First-principles data

GaAl3N4 [Cc], As substituting for N (site 4 of 4), 1 in 16 | DFT-LDA (remark: doubtful: it includes the strain energy of another functional's geometry) | substitution energy 5.7 eV
SrN6 [Fddd], Si substituting for N (3-fold site), 1 in 36 | SCAN+rVV10 (remark: doubtful: it includes the strain energy of another functional's geometry) | substitution energy 2.9 eV
LaInF6 [Fm-3m], Cl_{F} center, 1 in 24 | SevenNet-l3i5+D3(BJ) (machine-learned potential) | substitution energy 2.0 eV
ScInN2 [R3m], C_{N} center (site 2 of 8), 1 in 24 | MACE-MPA-0 (machine-learned potential) | substitution energy 3.0 eV
ZrAgCu [P-6m2], Sc substituting for Zr, 1 in 12 | r2SCAN meta-GGA | substitution energy 0.0 eV
Sr2CuGa [R3m], Na substituting for Sr (site 1 of 2), 1 in 14 | DFT (PBEsol) | substitution energy 0.7 eV
TiSnS3Se [Imm2], Te_{Se} center, 1 in 6 | DFT (PBEsol) | substitution energy 0.3 eV
Mn3SnGe2 [P6/mmm], Pb_{Sn} center, 1 in 6 | AM05 (remark: doubtful: it includes the strain energy of another functional's geometry) | substitution energy 0.8 eV
Y3MnAl3Si2 [P-62m], Sc substituting for Y, 1 in 9 | SCAN+rVV10 (remark: not the ground state; doubtful: it includes the strain energy of another functional's geometry) | substitution energy 0.2 eV
β-Ti3Au, Zn_{Ti} center, 1 in 24 | DFT (PBEsol) | substitution energy 0.8 eV
SiN2 [Pa-3], Ge_{Si} center, 1 in 8 | DFT (PBEsol) | substitution energy 2.6 eV
Cs4HF3 [Pm-3m], Cl_{F} center, 1 in 12 | vdW-DF3-opt1 | substitution energy 1.6 eV
La4AgZn2Al [R-3m], Sn_{Al} center, 1 in 4 | HSE06 hybrid DFT | substitution energy -0.8 eV
Heusler TiCu2Al, Ge_{Ti} center, 1 in 8 | HSE06 hybrid DFT | substitution energy 1.6 eV
In4AlAsSb4 [Imm2], P substituting for Sb (site 2 of 4), 1 in 12 | HSE06 hybrid DFT | substitution energy -0.1 eV
La4Ni3Pb4 [R3], Sr_{La} center (7-fold site), 1 in 12 | vdW-DF-cx (remark: doubtful: it includes the strain energy of another functional's geometry) | substitution energy 0.1 eV
HfZr3S7Se [P3m1], Nb substituting for Zr (site 1 of 3), 1 in 9 | r²SCAN+D3(BJ) | substitution energy 2.4 eV
Be2CuGaTe4 [I-42m], I_{Te} center, 1 in 16 | DFT (PBEsol) | substitution energy 1.0 eV
2H-niobium(IV) sulfide, In_{Nb} center, 1 in 8 | HSE06+D3(BJ) (remark: doubtful: it includes the strain energy of another functional's geometry) | substitution energy 3.7 eV
ullmannite-type IrBiSe, Pb_{Bi} center, 1 in 8 | MACE-MPA-0 (machine-learned potential) | substitution energy 0.5 eV
NbMoCN [P-6m2], Mn substituting for Mo, 1 in 8 | HSE06 hybrid DFT | substitution energy 2.5 eV
rhombohedral Bi2Se3 [R-3m], Ta substituting for Bi, 1 in 14 | r²SCAN+rVV10 (remark: doubtful) | substitution energy 0.2 eV
RbSnBi [P63mc], Pb substituting for Sn, 1 in 8 | AM05 (remark: doubtful: it includes the strain energy of another functional's geometry) | substitution energy 0.1 eV
CoSn2 (cobalt distannide) [I4/mcm], Ni_{Co} center, 1 in 8 | DFT-LDA (remark: doubtful: it includes the strain energy of another functional's geometry) | substitution energy -0.1 eV
Pt9CuZn2 [P4/mmm], Ga_{Zn} center, 1 in 8 | PET-MAD-S 1.6 (machine-learned potential) | substitution energy -0.3 eV
Co2Pd3Ni [Cm], Zn substituting for Ni, 1 in 6 | r2SCAN meta-GGA (remark: doubtful: the cells may differ in a second way, such as a distortion that only some of them made, so their differences needn't come from the stated change) | substitution energy -0.8 eV
Pd2AuCu3 [P4/mmm], Pt_{Pd} center, 1 in 8 | SevenNet-l3i5 (machine-learned potential) | substitution energy 0.0 eV
delta-titanium(III) nitride, Ga_{Ti} center, 1 in 16 | DFT (PBEsol) | substitution energy 4.4 eV
Ba2In7Al [C222], Hg_{In} center (site 1 of 5), 1 in 21 | r2SCAN meta-GGA | substitution energy 0.1 eV
α-tin(II) oxide, Pb_{Sn} center, 1 in 16 | MACE-MPA-0 (machine-learned potential) (remark: doubtful: it includes the strain energy of another functional's geometry) | substitution energy 0.0 eV
Si5C [P2/m], B_{C} center, 1 in 4 | r2SCAN meta-GGA | substitution energy -1.1 eV
In6GaP7 [P1], Se substituting for P (site 2 of 4), 1 in 14 | DFT-LDA (remark: doubtful: it includes the strain energy of another functional's geometry) | substitution energy 0.2 eV